| Formula | Case | Functional | Remark | Average phonon-defect relaxation rate 1/τ at 2 THz, force-constant change only [ns⁻¹] | Average phonon-defect relaxation rate 1/τ at 3 THz, force-constant change only [ns⁻¹] | Average phonon-defect relaxation rate 1/τ at 4 THz, force-constant change only [ns⁻¹] | Average phonon-defect relaxation rate 1/τ at 6 THz, force-constant change only [ns⁻¹] | Average phonon-defect relaxation rate 1/τ at 8 THz, force-constant change only [ns⁻¹] | Average phonon-defect relaxation rate 1/τ at 12 THz, force-constant change only [ns⁻¹] |
|---|---|---|---|---|---|---|---|---|---|
| 4H-SiC | C-site F, 4H phase, 1×10²⁰ cm⁻³ defects on C h sites, charge state +3, without free-carrier scattering | HSE06 (partly with r2SCAN force constants) + T-matrix and Boltzmann transport | the same calculation in r2SCAN missed its lab check on dopants that give free carriers; the defect's scattering is probably a little low; rough, as a distortion around the defect is nearly unstable | 0.72 | 7.6 | 240 | 100 | 61 | 72 |